First-principles data

ordered Ge0.5Si0.5O2 in P21, #4, +1.6% [001] uniaxial strain, lateral dimensions fixed
functional: mBJ
remark: doubtful
hole mass (harmonic mean over directions): 3.711 m_e

matlockite-type SrFCl, under uniaxial strain of +3% in the [100] direction
functional: PBEsol
remark: doubtful
hole mass (harmonic mean over directions): 1.435 m_e

alpha-quartz germanium dioxide, (0001)-plane biaxial strain: +1%
functional: PBEsol
remark: doubtful
hole mass (harmonic mean over directions): 4.380 m_e

ordered Sn0.25Si0.25Ge0.5O2 in P-1, #2, (001) plane strained biaxially by +1%, remaining dimensions unchanged
functional: BLYP
hole mass (harmonic mean over directions): 1.525 m_e
energy relative to the unstrained cell: 2.262 meV/atom
mean in-plane stress, positive in tension: 3.945 GPa